DFT results

With r2SCAN+U, we obtain for Sr2CrRuO6 (C2/m) an average net Bader charge per Sr atom of 1.63 e, an average net Bader charge per Cr atom of 1.94 e, an average net Bader charge per Ru atom of 2.09 e and an average net Bader charge per O atom of -1.21 e.
With r2SCAN+rVV10 shifted to the HSE06 gap, we obtain for C4H6N4O7 (P-1) a refractive index for 589 nm light polarised at an angle of 23° to the a-axis of 1.60, a 589 nm refractive index along an indicatrix axis inclined at 30° to b of 1.77 and a n (λ = 589 nm, E at 41° to c) of 1.86.
Calculations on CuMgMn3O8 (Cm) with r2SCAN+U shifted to the HSE06 gap yield a refractive index in the long-wavelength limit of 2.25, an electronic part of the relative permittivity (ε_el) of 5.04, an index of refraction n for 589 nm light of 2.36, a birefringence Δn at long wavelengths of 0.091, an optical birefringence at 589 nm of 0.079 and an energy at which direct absorption first reaches 1 per micrometre of 2.77 eV.
With r2SCAN+rVV10, we obtain for Ge3Se2I2 (C2/m) a formation energy of -0.21 eV per atom.
Calculations on Mn2AlC (P63/mmc) with DFT (r2SCAN) yield a largest sphere-integrated spin magnetisation of 2.34 μB, a mean spin splitting ⟨ΔE_s⟩ of the filled bands (topmost 1 eV) of 0.033 eV, a mean spin splitting ⟨ΔE_s⟩ of the empty bands (lowest 1 eV) of 0.016 eV, a maximal spin polarization P of the charge current of 0.0 % and an energy of the lowest competing magnetic order relative to the lowest altermagnetic order of 18 meV per magnetic atom.
Calculations on MgIr2Zn3Si2 (P3m1) with DFT (r2SCAN) (remark: metallic, and in good metals electrons carry most of the heat) yield a bulk modulus divided by modulus of rigidity of 2.05, a longitudinal sound velocity of 5.24 km/s, a transverse elastic wave velocity v_t of 2.85 km/s, a mean sound speed of 3.18 km/s, a Debye temperature θ_D of 383 K and a theoretical minimum κ_L of 1.0 W/mK.
With DFT (r2SCAN), we obtain for Zr2Ir3Ge (R-3m) a wavelength of the dip in reflectivity of 420 nm and a dip reflectivity R_dip of 47 %.
With hybrid DFT (HSE06), we obtain for ZrS2 (P21/m) a calculated E_gap of 1.84 eV. Experiment gives ZrS2 (1T, P-3m1) a band gap of 1.68 eV.
With DFT (r2SCAN), we obtain for DyRuGa3 (Pm-3m) a gallium 4p occupation number per atom of 2.0 and an E_F-referenced center of mass of the occupied Ga 4p partial DOS of -3.23 eV.
With DFT (r2SCAN), we obtain for Tb2Co2I (P63/mmc) a ρλ product along the least favorable axis of 97.6 ×10⁻¹⁶ Ω m² and a spin polarization of the current of 20 %.
With DFT (r2SCAN), we obtain for MnPd3Cu3 (P63/m) a PDOS(E_F) of manganese 3d orbitals per eV per atom of Mn of 0.22, a PDOS(E_F) of palladium 4d orbitals per eV per atom of Pd of 0.22 and a PDOS(E_F) of copper 3d orbitals per eV per atom of Cu of 0.088.
Calculations on Ba3Rh4Ge16 (I4/mmm) with DFT (r2SCAN) yield a PDOS(E_F) of barium 5d orbitals per eV per atom of Ba of 0.28, a PDOS(E_F) of rhodium 4d orbitals per eV per atom of Rh of 0.43, a PDOS(E_F) of germanium 4s orbitals per eV per atom of Ge of 0.059 and a PDOS(E_F) of germanium 4p orbitals per eV per atom of Ge of 0.42.